Calculated properties

| crystal | symmetry | system | method | largest long-lived d-shell local moment in the paramagnetic state [μ_B] | maximum instantaneous local moment of a d shell [μ_B] | ratio of the quasiparticle effective mass to the band mass |
|---|---|---|---|---|---|---|
| Fe<sub>3</sub>GaN | No. 63 | +1.5% (001) biaxial strain, out-of-plane dimension fixed | PBEsol+DMFT | 1.793 | 2.339 | 3.759 |
| FePdSe<sub>4</sub> | No. 14 | - | PBEsol+DMFT | 0.327 | 1.674 | 1.260 |